the reaction MoO(EtCp)* → MoO* + (EtCp)* on Mo(110) / harmonic transition-state theory on r2SCAN+rVV10//rev-vdW-DF2 (remark: the same calculation in rev-vdW-DF2 missed its lab check on barriers; the saddle has no imaginary mode on a rigid slab) / log10 of the forward rate constant in s⁻¹ at 200 °C 3.0 / log10 of the forward rate constant in s⁻¹ at 300 °C 4.6 / log10 of the forward rate constant in s⁻¹ at 400 °C 5.8 / log₁₀(k_−1/s⁻¹), reverse step, per site with θ = 1 for each reacting adsorbate, T = 300 °C 8.5
Rh(CH$_2$CHCH$_2$)(CH$_2$CHCH)(ads) → Rh(CH$_2$CHCH$_2$)(ads) + CH$_2$CHCH(ads) on Rh(211) / harmonic transition-state theory on optB88-vdW//rev-vdW-DF2 (remark: the same calculation in rev-vdW-DF2 missed its lab check on barriers; the saddle has no imaginary mode on a rigid slab) / log10 of the forward rate constant in s⁻¹ at 200 °C 10.4 / log10 of the forward rate constant in s⁻¹ at 300 °C 10.8 / log10 of the forward rate constant in s⁻¹ at 400 °C 11.1 / log₁₀(k_−1/s⁻¹), reverse step, per site with θ = 1 for each reacting adsorbate, T = 300 °C 10.2